DFT results

HgZnCl2 (space group I4/mcm) | r2SCAN+rVV10 | nearest neighbours (Zn–Cl): 2.28 Å | nearest neighbours (Hg–Hg): 3.03 Å
As4Ni3RhSr2 (space group P-4m2) | DFT (r2SCAN) | nearest neighbours (Ni–As): 2.40 Å | nearest neighbours (Rh–As): 2.50 Å | nearest neighbours (Sr–As): 3.20 Å
Ba8PdBi5 (space group I-4) | r2SCAN+rVV10 | nearest neighbours (Ba–Pd): 3.39 Å | nearest neighbours (Ba–Bi): 3.50 Å
BiInTi4 (space group Cmmm) | DFT (r2SCAN) | nearest neighbours (Ti–Ti): 2.83 Å | nearest neighbours (Ti–In): 2.92 Å | nearest neighbours (Ti–Bi): 2.94 Å
O6RbRuTe (space group P312) | DFT (r2SCAN) | nearest neighbours (Te–O): 1.94 Å | nearest neighbours (Ru–O): 1.96 Å | nearest neighbours (Rb–O): 2.89 Å
LaZnInSe3 (space group Cmcm) | r2SCAN+rVV10 | nearest neighbours (Zn–Se): 2.44 Å | nearest neighbours (La–Se): 2.99 Å | nearest neighbours (In–Se): 3.30 Å
BaN2O2Si2 (space group Cmc2_1) | DFT (r2SCAN) | nearest neighbours (Si–O): 1.61 Å | nearest neighbours (Si–N): 1.74 Å | nearest neighbours (Ba–O): 2.76 Å
Ag2Bi2NpS6 (space group C2/m) | r2SCAN+rVV10 | nearest neighbours (Np–S): 2.69 Å | nearest neighbours (Ag–S): 2.70 Å | nearest neighbours (Bi–S): 2.77 Å
AgCl6LiMn (space group P-31c) | r2SCAN+U | nearest neighbours (Mn–Cl): 2.33 Å | nearest neighbours (Li–Cl): 2.52 Å | nearest neighbours (Ag–Cl): 2.68 Å
Mg2CoNiGe2 (space group Ibam) | DFT (r2SCAN) | nearest neighbours (Co–Ge): 2.38 Å | nearest neighbours (Ni–Ge): 2.41 Å | nearest neighbours (Mg–Ni): 2.74 Å
CoPt3 (space group C2/m) | DFT (r2SCAN) | nearest neighbours (Co–Pt): 2.69 Å | nearest neighbours (Pt–Pt): 2.70 Å
Tl3Y2SbS6 (space group C2/m) | r2SCAN+rVV10 | nearest neighbours (Y–S): 2.74 Å | nearest neighbours (Sb–S): 2.75 Å | nearest neighbours (Tl–S): 3.19 Å